Calculated properties

With LDA, we obtain for ferroelectric orthorhombic hafnium oxide (remark: doubtful: it includes the strain energy of another functional's geometry) a formation energy of -3.89 eV per atom. Experiment gives HfO2 (monoclinic, P21/c) a formation enthalpy of -1144.7 kJ/mol, or -3.9547 eV/atom (298 K).

Calculations on Ga2Al2PAs3 in P-4m2 with PET-OMAD-S (machine-learned potential) yield a formation energy of -0.40 eV per atom.